Computed values

compound	space group	functional	remark	highest optical phonon frequency at Γ [cm-1]
Nb2Ru7Co	P3m1	PET-OMat-S (machine-learned potential)	without LO-TO splitting	251
MnAu5Sb	P4/mmm	r²SCAN	without LO-TO splitting	159
TiCr6Ge6	P6/mmm, No. 191	PET-OMat-S (machine-learned potential)	without LO-TO splitting	343
Zn2InBi2	I4/mmm, No. 139	PBEsol	without LO-TO splitting	150
Cd2Hg3S3Se2	Imm2, No. 44	PET-OMAD-S (machine-learned potential)	without LO-TO splitting	261
Mg2CdZnTe4	Cm, No. 8	PET-MAD-S 1.6 (machine-learned potential)	without LO-TO splitting	274
TaCo2B4	Immm	HSE06	without LO-TO splitting	837
Mg4IrAuIn2	P-6m2, No. 187	MACE-MPA-0 (machine-learned potential)	without LO-TO splitting	303
RuW3C2N2	P3m1, No. 156	PET-OMat-S (machine-learned potential)	without LO-TO splitting	666
Ca2LuAu7P3	I-4m2, No. 119	MACE-MPA-0 (machine-learned potential)	without LO-TO splitting	281
Cs2UO4	I4/mmm, No. 139	PBEsol	without LO-TO splitting	661
MgZrPd2	P4/mmm	HSE03	without LO-TO splitting	256
Cs3NaAu2Sb2	Pm, No. 6	PBEsol	without LO-TO splitting	183
TaW2Al5	P4/mmm, No. 123	PET-MAD-S 1.6 (machine-learned potential)	without LO-TO splitting	351
Ta4V5	P-3m1, No. 164	HSE06	doubtful: it relaxed to a cell whose proportions differ from the given one's by over 8%; without LO-TO splitting	275
C4H9NS3	P2_12_12_1, No. 19	MACE-MPA-0+D3(BJ) (machine-learned potential)	doubtful: it relaxed to a cell whose proportions differ from the given one's by over 8%; without LO-TO splitting	3249